Simulation summary

Within hybrid DFT (HSE06), the (110) surface of GaInAs2 (Pmc21) (10.7 Å film) is found to have an average nearest-neighbor distance ⟨dNN⟩ of 2.479 Å, a z_max − z_min of the slab's atomic positions of 8.920 Å and a minimum distance between any two atoms of 2.369 Å.
Within DFT (PBEsol), the (110) surface of La3FeC3 (Cmcm) (13.4 Å film) is found to have an average nearest-neighbor distance ⟨dNN⟩ of 2.074 Å, a z_max − z_min of the slab's atomic positions of 11.77 Å and a minimum distance between any two atoms of 1.701 Å.
Within r²SCAN+D3(BJ), a sheet of Hf2VSnS8 (P2/m) (1 layer) is found to have an average nearest-neighbor distance ⟨dNN⟩ of 2.458 Å, a thickness excluding van der Waals radii of 3.270 Å, a unit-cell edge length a of 3.594 Å and a b of 12.33 Å.
Within DFT (r2SCAN), the (001) face of orthorhombic Al2O5V (Cmcm) (9.6 Å film) is found to have an average nearest-neighbor distance ⟨dNN⟩ of 1.787 Å, a z_max − z_min of the slab's atomic positions of 7.686 Å and a minimum distance between any two atoms of 1.671 Å.
The (110) surface of RhCu4Zn5 (P4/mmm) (6.3 Å film) was studied in DFT (r2SCAN), where its average nearest-neighbor distance ⟨dNN⟩ equals 2.513 Å, its z_max − z_min of the slab's atomic positions equals 4.399 Å and its minimum distance between any two atoms equals 2.475 Å.
Within DFT (r2SCAN), the (110) face of tetragonal GeHf2Nb (P4/mmm) (4.9 Å film) is found to have an average nearest-neighbor distance ⟨dNN⟩ of 2.839 Å, a z_max − z_min of the slab's atomic positions of 2.911 Å and a minimum distance between any two atoms of 2.811 Å.
The (110) face of orthorhombic NiPS (Pca2_1) (7.7 Å film) was studied in DFT (r2SCAN), where its average nearest-neighbor distance ⟨dNN⟩ equals 2.142 Å, its z_max − z_min of the slab's atomic positions equals 7.689 Å and its minimum distance between any two atoms equals 2.085 Å.
Within DFT (r2SCAN), the (001) face of B19 IrW (Pmma) (4.8 Å film) is found to have an average nearest-neighbor distance ⟨dNN⟩ of 2.661 Å, a z_max − z_min of the slab's atomic positions of 2.863 Å and a minimum distance between any two atoms of 2.661 Å.
Within DFT (PBEsol), the (11-20) surface of Co3Ni2 (R-3m) (3.7 Å film) is found to have an average nearest-neighbor distance ⟨dNN⟩ of 2.305 Å, a z_max − z_min of the slab's atomic positions of 2.293 Å and a minimum distance between any two atoms of 2.239 Å.
Within DFT (PBEsol), the (10-10) face of trigonal Bi2Li3Nd (P-3m1) (8.1 Å film) is found to have an average nearest-neighbor distance ⟨dNN⟩ of 2.848 Å, a z_max − z_min of the slab's atomic positions of 7.168 Å and a minimum distance between any two atoms of 2.718 Å.
Within DFT (r2SCAN), the (11-20) face of hexagonal AuInSc (P-6m2) (9.3 Å film) is found to have an average nearest-neighbor distance ⟨dNN⟩ of 2.815 Å, a z_max − z_min of the slab's atomic positions of 8.020 Å and a minimum distance between any two atoms of 2.699 Å.
The (101) face of tetragonal In2MgPo4 (I-42m) (11.4 Å film) was studied in hybrid DFT (HSE06), where its average nearest-neighbor distance ⟨dNN⟩ equals 2.839 Å, its z_max − z_min of the slab's atomic positions equals 10.36 Å and its minimum distance between any two atoms equals 2.775 Å.
Within DFT (r2SCAN), the (010) face of orthorhombic Al6Ir5Rh (Cmmm) (19.0 Å film) is found to have an average nearest-neighbor distance ⟨dNN⟩ of 2.543 Å, a z_max − z_min of the slab's atomic positions of 17.18 Å and a minimum distance between any two atoms of 2.476 Å.
Within DFT (PBEsol), the (11-20) face of rhombohedral Al3Co4Ni (R3m) (3.9 Å film) is found to have an average nearest-neighbor distance ⟨dNN⟩ of 2.350 Å, a z_max − z_min of the slab's atomic positions of 3.031 Å and a minimum distance between any two atoms of 2.210 Å.
The (010) face of monoclinic C3Mo2Ta2 (C2/m) (4.6 Å film) was studied in DFT (r2SCAN), where its average nearest-neighbor distance ⟨dNN⟩ equals 2.060 Å, its z_max − z_min of the slab's atomic positions equals 3.266 Å and its minimum distance between any two atoms equals 2.016 Å.
The (100) face of orthorhombic AsRu5Ta2 (Pbam) (8.1 Å film) was studied in DFT (r2SCAN), where its average nearest-neighbor distance ⟨dNN⟩ equals 2.555 Å, its z_max − z_min of the slab's atomic positions equals 6.942 Å and its minimum distance between any two atoms equals 2.492 Å.